P-doped silica glass (PSG, atomic P/Si = 1/8, Si32P4O74 supercell), reaction Si-O + H2O → Si-OH + H-O of one molecule with one Si-O bond, at one Si–O–P site with a 130° angle, chosen for a low-energy product, scissile bond 1.65 Å, 4 O on the attacked Si, 1 P and 1 Si on the leaving O by transition-state theory on r²SCAN+rVV10 (remark: not checked against measurements; the glass is a bond-switching model; may be several orders of magnitude too high; rough, as the saddle's unstable mode wasn't resolved; no tunnelling or back reaction) → log10 of the reaction rate constant k in s⁻¹ at 25 °C, starting from the molecular precursor state beside the bond -4.2, reaction rate per bond at 25 °C in equilibrium with a gas reservoir at 1 bar (log10 of the value in s⁻¹) -5.4
the gas-phase reaction Al(CH3O)I2 → AlHI2 + HCHO by transition-state theory on CCSD(T)//PBE0-D3(BJ) with Lindemann falloff (remark: the same calculation in ωB97M-V missed its lab check on main-group rates; the saddle lies below the separated products) → lg(k/s⁻¹) at 300 °C in 100 Pa of N2 -4.3
nitrogen diffusion from below toward the W(110) surface, θ_N = 5.3 nm⁻² (3 atoms/cell), least-bound atom, IS: lowest minimum at depth 2.15–4.3 Å, FS: lowest subsurface minimum at depth ≤ 2.15 Å, rest of the adlayer still adsorbed by rev-vdW-DF2 + harmonic transition-state theory (remark: not checked against measurements) → log10 of the rate coefficient in 1/s at 200 °C 0.2, log10 of the rate coefficient in 1/s at 300 °C 2.4, log10 of the rate coefficient in 1/s at 400 °C 4.0
porous organosilicate glass (SiCOH) with two methyl groups to three Si (modelled as Si27C18O45H54), reaction Si-CH3 + H2 → Si-H + CH4 of one molecule with one Si-CH3 bond, at one 1.83 Å bond picked as typical, with the attacked Si bonded to 3 O and 1 C, and the leaving C to 3 H and 1 Si at angles of 110°, 110° and 112° to the bond by transition-state theory on r²SCAN+rVV10 (remark: not checked against measurements; the glass is a bond-switching model; other bonds change too; may be several orders of magnitude too high; no tunnelling or back reaction) → log10 of the reaction rate constant k in s⁻¹ at 25 °C, starting from the molecular precursor state beside the bond -42.4, reaction rate per bond at 25 °C in equilibrium with a gas reservoir at 1 bar (log10 of the value in s⁻¹) -44.6
hydrogenated amorphous silicon carbonitride (SiCN:H) with 21% H (modelled as Si46N32C26H28), reaction Si-N + HF → Si-F + H-N of one molecule with one Si-N bond, at one 1.81 Å bond picked for a low transition state, with the attacked Si bonded to 2 N and 2 C, and the leaving N to 3 Si at angles of 95° and 130° to the bond by transition-state theory on r²SCAN+rVV10 (remark: not checked against measurements; the glass is a bond-switching model; this glass's gap and easiest reactions may be those of defects; the highest of 2 saddles; no tunnelling or back reaction) → log10 of the reaction rate constant k in s⁻¹ at 400 °C, starting from the molecular precursor state beside the bond 11.2, reaction rate per bond at 400 °C in equilibrium with a gas reservoir at 1 bar (log10 of the value in s⁻¹) 6.1, log10 of the reaction rate constant k in s⁻¹ at 900 °C, starting from the molecular precursor state beside the bond 11.8, reaction rate per bond at 900 °C in equilibrium with a gas reservoir at 1 bar (log10 of the value in s⁻¹) 5.7
H diffusion into the Ru(10-10) surface, H coverage 1.4 × 10¹⁴ cm⁻², on-surface → subsurface (to 2.15 Å depth), lowest-energy site for each, w/o tunneling by r²SCAN+rVV10 + harmonic transition-state theory on rescaled rev-vdW-DF2 geometries and vibrations → log10 of the rate coefficient in 1/s at 200 °C -0.8, log10 of the rate coefficient in 1/s at 300 °C 1.6, log10 of the rate coefficient in 1/s at 400 °C 3.3
F migration (outward) at Mo3Si(110) (Si termination), 1.5 × 10¹⁴ F atoms/cm², migration from the most favorable site 2.15–4.3 Å deep to the most favorable one no deeper than 2.15 Å by RPBE + harmonic transition-state theory on rescaled rev-vdW-DF2 geometries and vibrations (remark: not checked against measurements) → log10 of the rate coefficient in 1/s at 200 °C 7.9, log10 of the rate coefficient in 1/s at 300 °C 8.8, log10 of the rate coefficient in 1/s at 400 °C 9.4
a-SiCN:H with 39 at.% H (modeled as Si36N22C28H54), reaction Si-N + H2O → Si-OH + H-N of one molecule with one Si-N bond, one typical bond, r = 1.72 Å, θ(Si–N–Si) = 120°/127° to it, nearest neighbors of attacked Si: 4 N, of leaving N: 3 Si by transition-state theory on r²SCAN+rVV10 (remark: not checked against measurements; the glass is a bond-switching model; other bonds change too; may be several orders of magnitude too high; the attacked bond doesn't fully break; no tunnelling or back reaction) → log10 of the reaction rate constant k in s⁻¹ at 25 °C, starting from the molecular precursor state beside the bond -18.8, reaction rate per bond at 25 °C in equilibrium with a gas reservoir at 1 bar (log10 of the value in s⁻¹) -19.5